Calculated properties

[transition-state theory on HSE06-D3(BJ)//r2SCAN+rVV10] hydroxylated monoclinic ZrO2(-111), with 4.5 bridging OH per nm², reaction O-H* + MoCl5 → O-MoCl4* + HCl at a full inhibitor layer of acetylacetone (enol) (bound by Hacac + OH* → C5H7O2* + H2O; 3.0 per nm²), 1.33 nm² cell, gas at 10 Pa (remark: not checked against measurements; an unconfirmed saddle; with estimated vibrations): log10 of the reaction probability at 400 °C = -12.9
[transition-state theory with Eckart tunneling on ωB97M-V//ωB97X-D3(BJ)] the gas-phase reaction CH3CH2SH + Si(NH2)4 → NH3 + Si(NH2)3(SCH2CH3), second reactant: a molecular model of an amino group; surface modeled: silicon nitride (remark: not checked against measurements; part of the path wasn't followed, so the barrier may be higher): common logarithm of the limiting high-pressure reaction probability per collision at 100 °C = -17.0, common logarithm of the limiting high-pressure reaction probability per collision at 200 °C = -14.6, common logarithm of the limiting high-pressure reaction probability per collision at 300 °C = -13.1, common logarithm of the limiting high-pressure reaction probability per collision at 400 °C = -12.0
[transition-state theory with Eckart tunneling on ωB97M-V//ωB97X-D3(BJ)] the gas-phase reaction Mo(MeCp)(CO)(NO) + SiH3OH → MoH(OSiH3)(MeCp)(CO)(NO), second reactant: a molecular model of a lone silanol, in its smallest model; surface modeled: silica (remark: not checked against measurements; overstated, as the saddle lies below the reactants): common logarithm of the limiting high-pressure reaction probability per collision at 100 °C = -4.3, common logarithm of the limiting high-pressure reaction probability per collision at 200 °C = -4.7, common logarithm of the limiting high-pressure reaction probability per collision at 300 °C = -5.0, common logarithm of the limiting high-pressure reaction probability per collision at 400 °C = -5.1
[transition-state theory on rev-vdW-DF2//r2SCAN+rVV10] bare TiN(100) surface, reaction Ru(PhEt)(Et-chd) → Ru(PhEt)* + Et-chd* (Ru(PhEt)(Et-chd) = (1-ethyl-1,4-cyclohexadiene)(ethylbenzene)ruthenium) at a full inhibitor layer of pyridine (bound by pyridine → C5H4N* + ½ H2; 4.5 per nm²), less one molecule per cell,, 1.78 nm² cell, gas at 10 Pa (remark: not checked against measurements; from a constrained structure, not a true saddle; with estimated vibrations): log10 of the reaction probability at 250 °C = -45.5
[transition-state theory with Eckart tunneling on ωB97M-V//ωB97X-D3(BJ) (ωB97X-V for some structures)] gas-phase reaction MoOF4 + Si(OH)3(Si(OH)3) → MoO(Si(OH)3)F3 + SiF(OH)3, second reactant: a molecular model of an oxygen vacancy, which is an Si-Si bond; surface modeled: silica (remark: not checked against measurements; another of the model's groups binds in the highest saddle, which may lie too low): common logarithm of the limiting high-pressure reaction probability per collision at 100 °C = -15.5, common logarithm of the limiting high-pressure reaction probability per collision at 200 °C = -13.7, common logarithm of the limiting high-pressure reaction probability per collision at 300 °C = -12.5, common logarithm of the limiting high-pressure reaction probability per collision at 400 °C = -11.6
[transition-state theory on HSE06-D3(BJ)//r2SCAN+rVV10] OH-covered Cu2O(100) (5.6 bridging OH per nm²), a model for native Cu oxide, reaction O-H* + HfCl4 → O-HfCl3* + HCl at a full inhibitor layer of bis(dimethylamino)dimethylsilane (bound by SiMe2(NMe2)2 + H* → SiC4H12N* + C2H7N; 1.4 per nm²), less one molecule per cell,, 1.43 nm² cell, gas at 10 Pa (remark: not checked against measurements; from a constrained structure, not a true saddle; the true top may be higher; with estimated vibrations): log10 of the reaction probability at 250 °C = 0.0
[transition-state theory on rev-vdW-DF2//r2SCAN+rVV10] bare W(110), reaction HfCp2Me2 → C12H15Hf* + H* (by C-H scission; HfCp2Me2 = bis(cyclopentadienyl)dimethylhafnium), 1.13 nm² cell, gas at 10 Pa (remark: this method missed its lab check on sticking probabilities; a higher saddle may lie on the way; a lower path may exist; with estimated vibrations): log10 of the reaction probability at 250 °C = 0.0
[transition-state theory with Eckart tunneling on ωB97M-V//ωB97X-D3(BJ)] gas-phase reaction HfI4 + Si(NH2)(OSiH3)3 → Hf(NH2)I3 + SiI(OSiH3)3, second reactant: a molecular model of an amino group on oxide; surface modeled: silicon oxynitride (remark: not checked against measurements; the pair has a much lower bound form, so the molecule may stay on the site instead; another of the model's groups binds in the highest saddle, which may lie too low): common logarithm of the limiting high-pressure reaction probability per collision at 100 °C = -10.6, common logarithm of the limiting high-pressure reaction probability per collision at 200 °C = -10.1, common logarithm of the limiting high-pressure reaction probability per collision at 300 °C = -9.8, common logarithm of the limiting high-pressure reaction probability per collision at 400 °C = -9.5
[transition-state theory on optB88-vdW//r2SCAN+rVV10] pristine Mo(110), reaction [C4H9S]* + TaCl5 → Cl* + [C4H9S]TaCl4* at a full inhibitor layer of butanethiol (bound by BuSH → C4H9S* + ½ H2; 5.9 per nm²), less one molecule per cell,, 1.54 nm² cell, gas at 10 Pa (remark: not checked against measurements; from a constrained structure, not a true saddle; the top may be a constrained point on the way into the layer; with estimated vibrations): log10 of the reaction probability at 400 °C = -9.9
[transition-state theory on ωB97M-V//r2SCAN+rVV10] methylated amorphous SiO2 (a model of SiOCH), with 2.8 Si-CH3 and 1.4 OH per nm², reaction O-H* + AlMe2(OiPr) → O-AlMe2* + iPrOH (AlMe2(OiPr) = isopropoxodimethylaluminium), 1.45 nm² cell, gas at 10 Pa (remark: r2SCAN+rVV10 missed its lab check on sticking probabilities; an upper limit; no saddle was found; one patch of a glass that a learned potential made; the slab may have a lower form): log10 of the reaction probability at 250 °C = 0.0
[transition-state theory with Eckart tunneling on ωB97M-V//ωB97X-D3(BJ)] gas-phase reaction SiCl(CH3)3 + cyclo[NHSiH2NHSiH2] → Si(CH3)3(cyclo[NSiH2NHSiH2]) + HCl, second reactant: a molecular model of a silazane ring of two Si; surface modeled: silicon nitride (remark: not checked against measurements; a structure keeps a stray imaginary mode): common logarithm of the limiting high-pressure reaction probability per collision at 100 °C = -21.2, common logarithm of the limiting high-pressure reaction probability per collision at 200 °C = -18.1, common logarithm of the limiting high-pressure reaction probability per collision at 300 °C = -16.0, common logarithm of the limiting high-pressure reaction probability per collision at 400 °C = -14.5
[transition-state theory on rev-vdW-DF2//r2SCAN+rVV10] a-Al2O3 with an OH site density of 7.2 sites/nm², reaction Mo(C6H6)2 → Mo(C6H6)* + C6H6 at a full inhibitor layer of bis(dimethylamino)dimethylsilane (bound by SiMe2(NMe2)2 + H* → SiC4H12N* + C2H7N; 1.8 per nm²), less one molecule per cell,, 1.11 nm² cell, gas at 10 Pa (remark: not checked against measurements; a structure isn't fully relaxed; from a constrained structure, not a true saddle; one patch of a glass that a learned potential made; the slab has a lower form; the true top may be higher; with estimated vibrations): log10 of the reaction probability at 250 °C = -18.5
[transition-state theory on rev-vdW-DF2//r2SCAN+rVV10] amorphous Si3N4 with 4.3 NH2 and 4.3 NH per nm², reaction N-H* + Hf(NMe2)4 → N-Hf(NMe2)3* + HNMe2 (Hf(NMe2)4 = tetrakis(dimethylamido)hafnium) at a full inhibitor layer of 1,2,4-triazole (bound by triazole + NH2* → C2H2N3* + NH3; 3.4 per nm²), 1.16 nm² cell, gas at 10 Pa (remark: not checked against measurements; its edge-sharing tetrahedra may be unusually reactive; no saddle was found; one patch of a glass that a learned potential made; the products lie above the transition state; the slab has a lower form; with estimated vibrations): log10 of the reaction probability at 250 °C = -15.9
[transition-state theory on optB88-vdW//r2SCAN+rVV10] amorphous TiO2 with 4.1 OH per nm², reaction [C2H5O]* + HfCl4 → Cl* + [C2H5O]HfCl3 at a full inhibitor layer of ethanol (bound by EtOH + OH* → C2H5O* + H2O; 4.1 per nm²), 1.46 nm² cell, gas at 10 Pa (remark: not checked against measurements; a higher saddle may lie on the way; no saddle was found; one patch of a glass that a learned potential made; the products lie above the transition state; with estimated vibrations): log10 of the reaction probability at 250 °C = 0.0
[transition-state theory with Eckart tunneling on ωB97M-V//ωB97X-D3(BJ) (ωB97X-V for some structures)] the gas-phase ligand exchange MoF6 + TiCl4 → MoClF5 + TiCl3F (remark: not checked against measurements): common logarithm of the limiting high-pressure reaction probability per collision at 100 °C = -11.4, common logarithm of the limiting high-pressure reaction probability per collision at 200 °C = -10.1, common logarithm of the limiting high-pressure reaction probability per collision at 300 °C = -9.3, common logarithm of the limiting high-pressure reaction probability per collision at 400 °C = -8.6
[transition-state theory with Eckart tunneling on ωB97M-V//ωB97X-D3(BJ)] gas-phase silyl group transfer between Ga(CH3)3 and SiHCl3 producing Ga(SiCl3)(CH3)2 and CH4 (remark: not checked against measurements): common logarithm of the limiting high-pressure reaction probability per collision at 100 °C = -23.6, common logarithm of the limiting high-pressure reaction probability per collision at 200 °C = -19.8, common logarithm of the limiting high-pressure reaction probability per collision at 300 °C = -17.3, common logarithm of the limiting high-pressure reaction probability per collision at 400 °C = -15.5
[transition-state theory on rev-vdW-DF2//r2SCAN+rVV10] pristine Ru(0001), reaction SiH(NMe2)3 → Si(NMe2)3* + H* (SiH(NMe2)3 = tris(dimethylamino)silane) at a full inhibitor layer of aniline (bound by aniline → C6H6N* + ½ H2; 1.9 per nm²), less one molecule per cell,, 1.57 nm² cell, gas at 10 Pa (remark: not checked against measurements; an upper limit; with estimated vibrations): log10 of the reaction probability at 250 °C = 0.0
[transition-state theory with Eckart tunneling on ωB97M-V//ωB97X-D3(BJ)] the gas-phase ligand exchange Al(CH3CH(CH3)O)(CH3)2 + Si2H6 → AlH(CH3CH(CH3)O)(CH3) + CH3SiH2SiH3 (remark: not checked against measurements): common logarithm of the limiting high-pressure reaction probability per collision at 100 °C = -21.3, common logarithm of the limiting high-pressure reaction probability per collision at 200 °C = -18.3, common logarithm of the limiting high-pressure reaction probability per collision at 300 °C = -16.3, common logarithm of the limiting high-pressure reaction probability per collision at 400 °C = -14.9
[transition-state theory with Eckart tunneling on ωB97M-V//ωB97X-D3(BJ)] gas-phase reaction Hf(CH3O)3Cp + SiH(NH2)3 → HfH(CH3O)2Cp + Si(NH2)3(OCH3), second reactant: a molecular model of a hydride on nitride; surface modeled: silicon nitride (remark: not checked against measurements; another of the model's groups binds in the highest saddle, which may lie too low; overstated, as the saddle lies below the reactants): common logarithm of the limiting high-pressure reaction probability per collision at 100 °C = -7.8, common logarithm of the limiting high-pressure reaction probability per collision at 200 °C = -7.9, common logarithm of the limiting high-pressure reaction probability per collision at 300 °C = -7.9, common logarithm of the limiting high-pressure reaction probability per collision at 400 °C = -7.9
[transition-state theory with Eckart tunneling on ωB97M-V//ωB97X-D3(BJ)] gas-phase reaction Hf(CH3)2Cp2 + cyclo[OSiH2OSiH2] → Hf(OSiH2OSiH2(cyclo[CHCHCHCHCH]))(CH3)2Cp, second reactant: a molecular model of a siloxane ring of two Si; surface modeled: silica (remark: not checked against measurements): common logarithm of the limiting high-pressure reaction probability per collision at 100 °C = -15.6, common logarithm of the limiting high-pressure reaction probability per collision at 200 °C = -13.6, common logarithm of the limiting high-pressure reaction probability per collision at 300 °C = -12.2, common logarithm of the limiting high-pressure reaction probability per collision at 400 °C = -11.2
[transition-state theory with Eckart tunneling on ωB97M-V//ωB97X-D3(BJ)] gas-phase reaction MoCl5 + cyclo[OSiH2OSiH2OSiH2OSiH2] → Mo(OSiH2OSiH2OSiH2OSiH2Cl)Cl4, second reactant: a molecular model of a siloxane ring of four Si; surface modeled: silica (remark: not checked against measurements): common logarithm of the limiting high-pressure reaction probability per collision at 100 °C = -13.3, common logarithm of the limiting high-pressure reaction probability per collision at 200 °C = -12.0, common logarithm of the limiting high-pressure reaction probability per collision at 300 °C = -11.1, common logarithm of the limiting high-pressure reaction probability per collision at 400 °C = -10.4
[transition-state theory with Eckart tunneling on ωB97M-V//ωB97X-D3(BJ)] gas-phase reaction HN(CH3)2 + Si(NH2)4 → NH3 + Si(NH2)3(N(CH3)2), second reactant: a molecular model of an amino group; surface modeled: silicon nitride (remark: not checked against measurements; part of the path wasn't followed, so the barrier may be higher): common logarithm of the limiting high-pressure reaction probability per collision at 100 °C = -20.0, common logarithm of the limiting high-pressure reaction probability per collision at 200 °C = -17.1, common logarithm of the limiting high-pressure reaction probability per collision at 300 °C = -15.2, common logarithm of the limiting high-pressure reaction probability per collision at 400 °C = -13.8
[transition-state theory with Eckart tunneling on ωB97M-V//ωB97X-D3(BJ)] gas-phase oxidative addition Ir(EtCp) + NH3 → IrH(EtCp)(NH2) (remark: this method missed its lab check on rates; in ωB97M-V at 300 °C it's limited by collisions, so only an upper bound; needs a change of spin, so may be far slower; overstated, as the saddle lies below the reactants; may be far slower at low pressure; strong spin-orbit coupling is left out): base-10 logarithm of the probability of reaction per collision on the triplet surface at 100 °C in the high-pressure limit = 0.0, base-10 logarithm of the probability of reaction per collision on the triplet surface at 200 °C in the high-pressure limit = 0.0, base-10 logarithm of the probability of reaction per collision on the triplet surface at 300 °C in the high-pressure limit = 0.0, base-10 logarithm of the probability of reaction per collision on the triplet surface at 400 °C in the high-pressure limit = -0.2
[transition-state theory with Eckart tunneling on ωB97M-V//ωB97X-D3(BJ)] gas-phase abstraction Ir(EtCp)(chd) + H → Ir(cyclo[C(CHCH3)CHCHCHCH])(chd) + H2, chd: 1,3-cyclohexadiene (remark: not checked against measurements): common logarithm of the limiting high-pressure reaction probability per collision at 100 °C = -5.5, common logarithm of the limiting high-pressure reaction probability per collision at 200 °C = -4.9, common logarithm of the limiting high-pressure reaction probability per collision at 300 °C = -4.4, common logarithm of the limiting high-pressure reaction probability per collision at 400 °C = -4.1